Q: What does r2SCAN+rVV10 give for Tm-doped tetragonal (P42/nmc) ZrO2 with Tm on 18.8% of cation sites and compensating vacancies on 4.69% of O sites (fully relaxed Zr26Tm6O61 supercell, one special quasi-random structure) (remark: this method missed its lab check; nearer to cubic than to tetragonal)?
A: The average clamped static dielectric constant is 32.2, the minimum principal value of the static relative permittivity tensor at fixed strain is 30.0, the intermediate principal value of the clamped static dielectric tensor is 32.3 and the largest eigenvalue of the static dielectric tensor at fixed strain is 34.3.

Q: What does DFT (PBEsol) give for monoclinic (P21/c) Hf0.5Zr0.5O2 with Sc on 18.8% of the cation sites and compensating vacancies on 4.69% of the O sites (stress-free, one quasi-random Hf13Zr13Sc6O61 cell)?
A: The average clamped static dielectric constant is 18.5, the minimum principal value of the static relative permittivity tensor at fixed strain is 16.3, the intermediate principal value of the clamped static dielectric tensor is 19.0 and the largest eigenvalue of the static dielectric tensor at fixed strain is 20.2.

Task: estimate the hybrid DFT (HSE06) result for ZrO2 in the polar orthorhombic Pca2_1 structure with Gd replacing 6.25% and Ce replacing 3.12% of the cations, charge-balanced by vacancies on 1.56% of the O sites (fully relaxed Zr29Gd2CeO63 supercell, one special quasi-random structure).
Answer: average clamped static dielectric constant 26.1, static dielectric constant for E ∥ a (long axis), clamped cell 21.7, strain-clamped static dielectric constant εbb 27.3 and static k value along the polar c axis at fixed strain 29.3

Task: estimate the r2SCAN+rVV10 result for monoclinic (P21/c) HfO2 with P on 12.5% of the cation sites and compensating vacancies on 3.12% of the cation sites (stress-free, one quasi-random Hf27P4O64 cell).
Answer: average clamped static dielectric constant 16.9, minimum principal value of the static relative permittivity tensor at fixed strain 14.6, intermediate principal value of the clamped static dielectric tensor 16.5 and largest eigenvalue of the static dielectric tensor at fixed strain 19.7

Q: What does DFT (LDA) give for tetragonal ZrO2:Sc,Ta (P42/nmc, 6.25% Sc and 6.25% Ta relative to all cations) (fully relaxed Zr28Sc2Ta2O64 supercell, one special quasi-random structure) (remark: the same calculation in r2SCAN+rVV10 missed its lab check)?
A: The average clamped static dielectric constant is 49.0, the minimum principal value of the static relative permittivity tensor at fixed strain is 20.8, the intermediate principal value of the clamped static dielectric tensor is 55.2 and the largest eigenvalue of the static dielectric tensor at fixed strain is 71.0.

Q: What does DFT (PBEsol) give for polar orthorhombic (Pca21) HfO2 with Mg on 6.25% of the cation sites and compensating vacancies on 3.12% of the O sites (stress-free, one quasi-random Hf30Mg2O62 cell)?
A: The average clamped static dielectric constant is 21.9, the static dielectric constant for E ∥ a (long axis), clamped cell is 19.4, the strain-clamped static dielectric constant εbb is 23.1 and the static k value along the polar c axis at fixed strain is 23.2.

Task: estimate the r2SCAN+rVV10 result for Nd-doped tetragonal (P42/nmc) Hf0.5Zr0.5O2 with Nd on 18.8% of cation sites and compensating vacancies on 4.69% of O sites (fully relaxed Hf13Zr13Nd6O61 supercell, one special quasi-random structure) (remark: this method missed its lab check; the tetragonal cell is distorted, and is tetragonal only on average; the cell is held, and may deform if free; nearer to cubic than to tetragonal).
Answer: average clamped static dielectric constant 32.9, minimum principal value of the static relative permittivity tensor at fixed strain 27.5, intermediate principal value of the clamped static dielectric tensor 32.4 and largest eigenvalue of the static dielectric tensor at fixed strain 38.7

Task: estimate the r2SCAN+rVV10 with PBEsol's Born charges and ε∞ result for rutile TiO2 codoped with 1 Ga_Ti and 1 P_Ti per 8 f.u. (most stable arrangement identified, unstressed, Cm (No. 8), ideal rutile frame with a ≤ b, mechanically clamped monodomain at 0 K) (remark: this method missed its lab check; a very soft mode makes the permittivity uncertain along one axis; functionals give different space groups; the cell is polar, so this may be a frozen ferroelectric's response; undoped rutile TiO2 comes out much too soft).
Answer: isotropic average of the static dielectric tensor 103, static dielectric constant along a 120, static κ along the b axis 120 and static dielectric constant along c 66.8